First-principles data

## Hf2NbS3Te3 in P3m1, trigonal
LAK results
density of states within about 0.2 eV of the Fermi level: 0.478 states/eV per atom

## MnFe4Pd2Ni in P4/mmm, tetragonal, [100] axis strained by +2.4%, remaining dimensions unchanged
DFT-r2SCAN results
density of states within about 0.2 eV of the Fermi level: 0.665 states/eV per atom
spin polarisation near the Fermi level: -60.24 %
largest spin moment on one atom: 3.608 μB
energy relative to the unstrained cell: 6.231 meV/atom
uniaxial stress, positive in tension: 6.022 GPa